Computed values

## Mg3Cd3STe5 [No. 156], V_Te× (site 3 of 5), pure-element reservoirs, 48-atom supercell
r2SCAN+D4 results
formation energy: 3.7 eV

## MgY2Sc [P4mm], neutral Y vacancy (next to 4 Sc and 8 Y), 32-atom cell, from the pure elements
DFT (PBEsol) results
formation energy: 2.2 eV

## Li2H6PtO6 [No. 147], nanosheet, thickness of 2 layers
HSEsol results
calculated smallest direct gap: 4.759 eV

## CuAgIn4As2Te4 [No. 21]
PET-OMat-S+D3(BJ) (machine-learned potential) results
volume: 31 Å³/atom